Computed values

## Fe$_8$Rh$_3$Al in P4mm, tetragonal
DFT (r2SCAN) results
crystallographic density D$_x$: 8.62 g/cm³
energy relative to competing phases: 14 meV atom⁻¹
cohesion energy: 5.06 eV per atom
total density of states (TDOS) at E$_F$: 0.46 per eV per atom

## TlPr$_2$CuO$_6$ in P2$_1$/c, monoclinic
DFT (r2SCAN) results
crystallographic density D$_x$: 8.09 g/cm³
energy relative to competing phases: 72 meV atom⁻¹

## YPt$_2$Sn in P6$_3$/mmc, hexagonal
DFT (PBE) results
crystallographic density D$_x$: 12.07 g/cm³
energy relative to competing phases: -30 meV atom⁻¹
cohesion energy: 5.61 eV per atom
total density of states (TDOS) at E$_F$: 0.48 per eV per atom

## IrAl$_3$ in P6$_3$/mmc, hexagonal
DFT (r2SCAN) results
crystallographic density D$_x$: 7.42 g/cm³
energy relative to competing phases: -15 meV atom⁻¹
cohesion energy: 5.22 eV per atom
total density of states (TDOS) at E$_F$: 0.22 per eV per atom

## In$_3$O$_4$F in C2/m, monoclinic
r2SCAN+rVV10 results
crystallographic density D$_x$: 7.33 g/cm³
energy relative to competing phases: 126 meV atom⁻¹
cohesion energy: 4.48 eV per atom

## orthorhombic BaBr2 in Pnma
DFT (r2SCAN) results
crystallographic density D$_x$: 4.76 g/cm³
cohesion energy: 4.11 eV per atom
expt.: density 4.79 g/cm³ (orthorhombic, 298 K), cohesive energy 3.97 eV per atom

## Li3Mn(CN2)N in P4/nmm
r2SCAN+rVV10 results
crystallographic density D$_x$: 2.50 g/cm³
energy relative to competing phases: 23 meV atom⁻¹
cohesion energy: 4.50 eV per atom

## ScV$_2$Si$_2$ in I4/mmm, tetragonal
DFT (PBE) results
crystallographic density D$_x$: 4.35 g/cm³
energy relative to competing phases: 99 meV atom⁻¹
cohesion energy: 5.39 eV per atom
total density of states (TDOS) at E$_F$: 0.44 per eV per atom

## Tl$_2$SnO$_2$F$_2$ in I4/mmm, tetragonal
DFT (r2SCAN) results
crystallographic density D$_x$: 8.09 g/cm³
energy relative to competing phases: 77 meV atom⁻¹
cohesion energy: 3.92 eV per atom

## Ra$_2$ZnP$_2$ in Ibam, orthorhombic
r2SCAN+rVV10 results
crystallographic density D$_x$: 6.37 g/cm³
energy relative to competing phases: -47 meV atom⁻¹
cohesion energy: 3.41 eV per atom

## rutile FeF2 in P42/mnm
DFT (r2SCAN) results
crystallographic density D$_x$: 4.33 g/cm³
cohesion energy: 4.51 eV per atom
expt.: density 4.28 g/cm³ (rutile), cohesive energy 4.29 eV per atom (heats of formation)

## CaMnAl in Imma, orthorhombic
DFT (r2SCAN) results
crystallographic density D$_x$: 3.19 g/cm³
cohesion energy: 3.16 eV per atom
total density of states (TDOS) at E$_F$: 0.486 per eV per atom

## SrEu$_2$Cl$_6$ in I4/mmm, tetragonal
DFT (r2SCAN) results
crystallographic density D$_x$: 3.96 g/cm³
energy relative to competing phases: 6 meV atom⁻¹
cohesion energy: 4.33 eV per atom

## Li$_4$Mn$_4$NiAs$_4$ in Cm, monoclinic
DFT (r2SCAN) results
crystallographic density D$_x$: 4.69 g/cm³
cohesion energy: 3.26 eV per atom

## BaFe$_2$O$_4$ in I$\bar{4}$, tetragonal
r2SCAN+U results
crystallographic density D$_x$: 4.30 g/cm³
energy relative to competing phases: 50 meV atom⁻¹
expt.: BaFe2O4 (hexagonal, P63/mmc): density 4.78 g/cm³ (298 K, X-ray)

## B2 GdRh
DFT (r2SCAN) results
crystallographic density D$_x$: 10.55 g/cm³
cohesion energy: 5.51 eV per atom
total density of states (TDOS) at E$_F$: 0.40 per eV per atom